crystal; symmetry; functional; result
Be2GeSiN4; I-4, no. 82; the study of doping limits (r2SCAN, against HSE06's band edges); "n-type pinning energy below the CBM 1.26 eV; Fermi-level limit for hole doping, measured upward from the top of the valence band 1.37 eV"
Cd5ZnO6; C2/m; the study of doping limits (r2SCAN, against HSE06's band edges); "n-type pinning energy below the CBM -1.78 eV; Fermi-level limit for hole doping, measured upward from the top of the valence band 0.67 eV; doping limit (lesser of n-type and p-type) -1.78 eV"
hafnium oxysulfide; P2_13, no. 198; the study of doping limits (r2SCAN, against HSE06's band edges); "n-type pinning energy below the CBM 0.01 eV; Fermi-level limit for hole doping, measured upward from the top of the valence band 0.56 eV; doping limit (lesser of n-type and p-type) 0.01 eV"
KPrTe2; R-3m, no. 166; the study of doping limits (r2SCAN+rVV10, against HSE06's band edges); "n-type pinning energy below the CBM -0.604 eV; Fermi-level limit for hole doping, measured upward from the top of the valence band 0.06 eV"
wurtzstannite CZTS; -; the study of doping limits (r2SCAN, against HSE06's band edges); "n-type pinning energy below the CBM 0.45 eV; Fermi-level limit for hole doping, measured upward from the top of the valence band 0.17 eV; larger of the doping-limit offsets EC − E_lim(n) and E_lim(p) − EV 0.45 eV"
Ge2BAs; I-42d, no. 122; the study of doping limits (r2SCAN, against HSE06's band edges); "n-type pinning energy below the CBM -0.12 eV; Fermi-level limit for hole doping, measured upward from the top of the valence band 0.08 eV; larger of the doping-limit offsets EC − E_lim(n) and E_lim(p) − EV 0.08 eV"
praseodymium scandate; Pnma, no. 62; the study of doping limits (r2SCAN, against HSE06's band edges); "n-type pinning energy below the CBM 0.58 eV; Fermi-level limit for hole doping, measured upward from the top of the valence band 0.75 eV"
SrSiN2; P2_1/c, no. 14; the study of doping limits (r2SCAN, against HSE06's band edges); "n-type pinning energy below the CBM 0.44 eV; Fermi-level limit for hole doping, measured upward from the top of the valence band 0.12 eV; larger of the doping-limit offsets EC − E_lim(n) and E_lim(p) − EV 0.44 eV"